crystal, space group, system, theory, remark, result
reaction Mo(CH2CHCH2)Cp(CO)2* + O* → Mo(cyclo[CCHCHCHCH])(CH2CHCH2)(CO)2* + OH* on Mo(111), -, -, optB88-vdW//rev-vdW-DF2, the same calculation in rev-vdW-DF2 missed its lab check, activation barrier from the separately adsorbed reactants 0.77 eV
gaseous Pd(OH)(dmap)⁺, -, "doublet, cation of: (1-dimethylamino-2-propoxo)(hydroxo)palladium", ωB97X-D3(BJ), the ion is at best metastable, shortest Pd-O distance (center to ligand) 1.850 Å; longest Pd-O distance (center to ligand) 1.880 Å; Pd-N distance 2.013 Å; smallest N-Pd-O angle 87 degrees; largest N-Pd-O angle 91 degrees; O-Pd-O angle 176 degrees
the reaction NH3* → NH2* + H* on Rh(100), -, -, harmonic transition-state theory on r²SCAN+rVV10//rev-vdW-DF2, the same calculation in rev-vdW-DF2 missed its lab check on barriers, "log10 of the forward rate constant in s⁻¹ (200 °C) 3.2; log10 of the forward rate constant in s⁻¹ (300 °C) 4.7; log10 of the forward rate constant in s⁻¹ (400 °C) 5.8; log10 of the backward rate constant in s⁻¹ (300 °C, per site at unit coverages) 2.3; log10 of the reaction probability per collision from the gas (300 °C) -0.2"
isolated Co atom adsorbed on Ru(0001) covered by two pseudomorphic Re overlayers, -, -, transition-state theory on RPBE with r²SCAN+rVV10's prefactor, not checked against measurements; the added element's arrangement is assumed, rate per path of hopping in the easiest direction (25 °C) 8.7e+07 s⁻¹; rate per path of hopping in the easiest direction (100 °C) 6.9e+08 s⁻¹; rate per path of hopping in the easiest direction (250 °C) 7.4e+09 s⁻¹; rate per path of hopping in the easiest direction (400 °C) 2.8e+10 s⁻¹
amorphous In-Ga oxide (In:Ga = 2:1), -, "O atom (bonded to 4 In; 2.62 Å from the defect) at interstitial H (charge -1; as a hydroxyl; nearest metals In at 2.5 Å, In at 2.7 Å, In at 2.7 Å, In at 2.7 Å and In at 2.8 Å)", DFT-r2SCAN, "not checked against measurements; a learned potential made the glass; metals trap two of the electrons, and in HSE06 such forms are almost never as stable as charge +1; includes a lasting rearrangement of the glass; without the cell's charged background, about 0.2 eV higher per unit of positive charge; with the core hole its sign may differ", initial-state O 1s binding-energy shift (relative to its element's mean in the defect-free film) -0.09 eV; initial-state O 1s binding-energy shift (relative to the same atom without the defect) -0.22 eV
interstitial hydrogen in amorphous indium gallium magnesium oxide (In:Ga:Mg = 1:1:1), -, 154-atom sample no. 5, DFT-HSE06, "a learned potential made the glass; the activation energy is too high, to judge by measurements on In-Ga-Zn oxides", long-range migration barrier from the deepest site (charge +1) 1.98 eV
gaseous Rh(hfac)(C2H4)2, -, name: bis(ethylene)(hexafluoroacetylacetonato)rhodium, G0W0@ωB97X-D3(BJ)//ωB97X-D3(BJ), not checked against measurements, "binding energy of occupied level 19 (counted from the highest, with levels of like energy grouped) 15.9 eV; binding energy of occupied level 20 (counted from the highest, with levels of like energy grouped) 16.5 eV; binding energy of occupied level 21 (counted from the highest, with levels of like energy grouped) 16.8 eV; binding energy of occupied level 22 (counted from the highest, with levels of like energy grouped) 17.0 eV; binding energy of occupied level 23 (counted from the highest, with levels of like energy grouped) 17.3 eV; binding energy of occupied level 24 (counted from the highest, with levels of like energy grouped) 18.3 eV"
"initially bare amorphous HfO2, then modified (added HCl: 0.8 per nm²)", -, "recoil ejection of HfCl from the surface, kick along the outward normal to the group HfCl as a whole, which has 5 Hf-O bonds to the surface and whose Hf lies 2.21 Å below the highest atom, 1.19 nm² cell at 0 K, one trajectory after a recoil of 25.37 eV, the departing fragment being the kicked atoms with any ligands that hung on them, less any that have broken away", r²SCAN molecular dynamics, "may be off, as the trajectory didn't conserve energy well; a learned potential made the glass", rise of the departing fragment (at 98.8 fs) 3.50 Å; rise of the departing fragment (at 118.3 fs) 4.01 Å; rise of the departing fragment (at 140.8 fs) 4.52 Å; rise of the departing fragment (at 163.3 fs) 5.01 Å; rise of the departing fragment (at 188.8 fs) 5.52 Å; rise of the departing fragment (at 214.3 fs) 6.01 Å
2H-MoS₂, "P6₃/mmc, hexagonal", potassium on the molybdenum site, DFT-HSE06, not converged with the cell's size; a lower state may be missing, zero phonon line (electron capture at charge -1) 0.71 eV; classical barrier to nonradiative capture (electron capture at charge -1) 0.37 eV; emission peak if radiative (electron capture at charge -1) 0.53 eV
a-In-Zn-O (cation ratio In:Zn = 1:2), -, "Zn atom (bonded to 4 O; 3.69 Å from the defect) at an O vacancy with one H 2.9 Å away (charge -1; as H on metal; the missing O was bonded to 4 Zn; the metals nearest to the vacant site are Zn at 1.5 Å, Zn at 1.6 Å, Zn at 1.8 Å, Zn at 2.3 Å and Zn at 3.2 Å)", HSE06 on r²SCAN geometries, "such values missed their lab check; a learned potential made the glass; it may ionize in a larger cell; metals trap two of the electrons, and in HSE06 such forms are almost never as stable as charge +1", quadrupole coupling C_Q of ⁶⁷Zn -21.7 MHz
rutile (O₂Ti), -, "cobalt on the titanium site, charge 0, spin 1/2, about C1 symmetry, nucleus: Co with 6 O at 1.85 to 1.91 Å, part of the defect and with the most spin", DFT-HSE06, "not checked against measurements; a lower, rearranged state exists", quadrupole coupling eQVzz/h of ⁵⁹Co -134 MHz; field-gradient asymmetry η 0.33
"transfer of one hydrogen atom from Ni(CH₂CHCH₂)₂* to the surface, leaving Ni(CH₂CHCH₂)(CH₂CHCH)*, on I-modified NiSi(111) (Ni/Si-terminated, 5.2 preadsorbed I/nm²)", -, 1.16 nm² cell, harmonic transition-state theory on r²SCAN+rVV10//rev-vdW-DF2, "the same calculation in rev-vdW-DF2 missed its lab check on clean surfaces' barriers; the layer rearranges into a higher form than its reference, and a lower one may exist; may be too fast, as any rise to the separated fragments isn't counted", "log10 of the forward rate constant in s⁻¹ (200 °C) 3.8; log10 of the forward rate constant in s⁻¹ (300 °C) 5.5; log10 of the forward rate constant in s⁻¹ (400 °C) 6.7; log10 of the reaction probability per collision from the gas (300 °C, if the layer doesn't block it) -5.2"
"diamond(100)-(2×1), with one H on each dimer atom, after replacing 7.9 H per nm² by F", -, 1.01 nm² cell, r²SCAN+rVV10, -, number of broken back bonds in the cell 0
out-diffusion of F at the hexagonal MoSi₂(101̄1) surface terminated by Si, -, "the most weakly bound atom of an adsorbed layer of 5.6 F atoms/nm² (4 per cell), with the others left on the surface, from its most stable site 2.15 to 4.3 Å deep to that up to 2.15 Å deep", RPBE on rescaled rev-vdW-DF2 geometries, "not checked against measurements; metastable, as a structure with a displaced host atom lies lower; the saddle leads to a state with a displaced host atom; not the effective barrier, as the route passes a lower minimum that would trap the atom", energy of the saddle point relative to the starting site (without zero-point energy) 0.06 eV
"loss of CH₃CH(CH₂)CH₃ from adsorbed Al(CH₃CH(CH₂)CH₃)Br, giving AlBr* + CH₃CH(CH₂)CH₃* on Al-terminated D023-ZrAl₃(110)", -, -, rev-vdW-DF2, this method puts whole depositions too far uphill, reaction energy (each species adsorbed separately) 0.43 eV
dissociation of SiF₃* into SiF₂* and F* on the Si-terminated HfSi(210) surface (lattice parameters b < c < a), -, -, harmonic transition-state theory on optB88-vdW//rev-vdW-DF2, the same calculation in rev-vdW-DF2 missed its lab check on barriers, "log10 of the forward rate constant in s⁻¹ (200 °C) 10.3; log10 of the forward rate constant in s⁻¹ (300 °C) 10.8; log10 of the forward rate constant in s⁻¹ (400 °C) 11.1; log10 of the backward rate constant in s⁻¹ (300 °C, per site at unit coverages) 10.3"